Computed values

* C8H10K4O13 (No. 5), negative charge carriers (e⁻): HSE06 + SOC (remark: The electrons are so heavy that they may hop rather than move in bands, which the calculation assumes) absolute Seebeck coefficient S(T = 300 K) at doping level N = 1e+18 cm⁻³ -700 uV/K, absolute Seebeck coefficient S(T = 300 K) at doping level N = 1e+19 cm⁻³ -501 uV/K, absolute Seebeck coefficient S(T = 300 K) at doping level N = 1e+20 cm⁻³ -304 uV/K, absolute Seebeck coefficient S(T = 300 K) at doping level N = 1e+21 cm⁻³ -111 uV/K
* SnNb3S6 (No. 182), p-type carriers: r2SCAN + SOC (remark: The undoped crystal's own electrons and holes change the coefficient by 10 μV/K or more up to 10²¹ per cm³ at 300 K, up to 10²¹ at 600 K and up to 10²¹ at 900 K, and the second set's often at heavier doping and lower temperature too. Those values hang on the overlap, and on giving electrons and holes the same relaxation time. r2SCAN can close a real gap. HSE06 gives these bands no gap) maximum power factor per unit relaxation time (PF/τ) at 300 K 2.1 ×10¹⁰ W/(m K² s), maximum power factor per unit relaxation time (PF/τ) at 600 K 7.9 ×10¹⁰ W/(m K² s), maximum power factor per unit relaxation time (PF/τ) at 900 K 15 ×10¹⁰ W/(m K² s)